Simulation summary

According to DFT (PBEsol), Ti<sub>2</sub>Si<sub>3</sub>C<sub>5</sub> (P3m1) has a lowest ω<sub>opt</sub>(Γ) (< 0 if imaginary) of 86.98 1/cm.

At the PET-OMAD-S (machine-learned potential) level, Sc<sub>2</sub>YN<sub>3</sub> (Immm) (at 4 GPa) shows a lowest ω<sub>opt</sub>(Γ) (< 0 if imaginary) of 198.8 1/cm.

According to DFT (PBE), stishovite (SiO<sub>2</sub>) (P4<sub>2</sub>/mnm) has a lowest ω<sub>opt</sub>(Γ) (< 0 if imaginary) of 223.0 1/cm, a mean clamped-ion dielectric constant of 3.469, a long-wavelength index of refraction (isotropic average) of 1.862 and a refractive index difference n<sub>e</sub> − n<sub>o</sub> of 0.048. In experiments on it, the refractive index is 1.81 (stishovite, single value) and the size of the birefringence is 0.027 (stishovite, at 589 nm). In experiments on SiO2 (phase not stated), the electronic permittivity is 2.3 (square of refractive index).

According to DFT (PBE), TaScSr<sub>2</sub>O<sub>6</sub> (C2/m) has a lowest ω<sub>opt</sub>(Γ) (< 0 if imaginary) of 61.22 1/cm, a mean clamped-ion dielectric constant of 4.680 and a long-wavelength index of refraction (isotropic average) of 2.163.

According to MACE-MPA-0+D3(BJ) (machine-learned potential), BiTiLa<sub>2</sub>O<sub>6</sub> (R3) has a lowest ω<sub>opt</sub>(Γ) (< 0 if imaginary) of 58.95 1/cm.

At the r2SCAN meta-GGA level, HgCaOS (P6<sub>3</sub>mc) shows a lowest ω<sub>opt</sub>(Γ) (< 0 if imaginary) of 10.24 1/cm.

According to PET-OMat-S (machine-learned potential), AlB2-type HfB2 (P6/mmm) has a lowest ω<sub>opt</sub>(Γ) (< 0 if imaginary) of 437.6 1/cm.

According to DFT (PBE), PdTe2 (P-3m1) (-2% biaxial strain in the (0001) plane) has a lowest ω<sub>opt</sub>(Γ) (< 0 if imaginary) of 80.82 1/cm.